DFT results

formula	space group	case	theory	remark	result	observed
CuCaSF	P4/nmm	-	DFT-r2SCAN	-	density 4.29 g/cm³; energy above competing phases 3 meV/atom; cohesive energy 4.73 eV/atom	-
CaGeSe₂	Pm	-	r2SCAN+rVV10, at 300 K with vibrations	-	volume at 300 K with vibrations by r2SCAN 25.35 Å³ per atom	-
pyrochlore LHO	-	-	r2SCAN0	without LO-TO splitting	highest zone-center phonon frequency 777 cm-1	highest zone-centre phonon 755 cm⁻¹ (pyrochlore, powder, highest Raman-active mode, F2g, Raman spectroscopy)
brownmillerite barium indium oxide	-	-	DFT-r2SCAN	-	density 6.33 g/cm³; energy above competing phases 1 meV/atom; cohesive energy 4.88 eV/atom	-
CaIrB	Pnma	-	DFT-r2SCAN	-	volume 18.7 Å³/atom	-
GdVO4	I41/amd	-	Boltzmann equation in the hybrid HSE06	without scattering by spins	ratio of the best direction's lattice thermal conductivity to the worst's at 300 K by the Boltzmann equation in HSE06 1.26; lattice thermal conductivity in its worst direction at 300 K by the Boltzmann equation in HSE06 7.07 W/(m K); mean lattice thermal conductivity in HSE06 at 300 K 7.69 W/(m K)	thermal conductivity 9.9 W/(m K) (zircon, single crystal, along a, 300 K, undoped)
B2 cobalt monoaluminide	Pm-3m	-	r2SCAN+rVV10	-	density 6.31 g/cm³; energy above competing phases -102 meV/atom; cohesive energy 4.90 eV/atom; states at Fermi level 0.18 per eV per atom	density 6.04 g/cm³ (cubic, theoretical density)
Al2SbP	I-42d	(110) surface	r2SCAN+rVV10	-	ionization energy 5.50 eV	-
sodium niobium oxide Na₅NbO₅	C2/c	-	DFT-r2SCAN	-	bulk modulus 61 GPa	-
cubic CaZrF6	Fm-3m	-	DFT-r2SCAN	-	shear modulus 24 GPa; Young's modulus 64 GPa	-
platinum silicide Pt₁₂Si₅	I4/m	-	DFT-r2SCAN	-	width of the hyperbolic range of photon energy 0.00 eV; chroma C* 5; lightness L* 78; redness a* 0.00; yellowness b* 5; least plasma energy over polarisations 2.95 eV	-
Ti2GaN	P63/mmc	(10-12) surface	DFT-r2SCAN	-	work function 3.56 eV	-
lithium zinc fluoride LiZn₂F₅	C2/c	temperature: 900, bands: hse06, carriers: electrons, doping: 19	AMSET without the carriers' screening of phonons (r2SCAN's bands fitted to HSE06's, with spin-orbit coupling)	-	Seebeck coefficient with 10¹⁹ electrons per cm³ at 900 K by AMSET -349 μV/K; peak power factor with electrons at 900 K by AMSET 1.4 μW/(cm K²); peak power factor with electrons at 900 K by AMSET along the best axis 1.5 μW/(cm K²); ratio of the best axis's peak power factor with electrons at 900 K by AMSET to the worst axis's at that doping 1.1; peak figure of merit with electrons at 900 K for an assumed lattice 0.11	-
nickel aluminum silicide Ni₄AlSi₃	Pm	-	DFT-r2SCAN	-	formation energy -0.48 eV/atom	-
Ca3SnSe4	R-3m	-	DFT-r2SCAN	-	volume 26.7 Å³/atom	-
BaSrNBr	R3m	-	DFT-r2SCAN	-	mean electron effective mass 0.62 m_e	-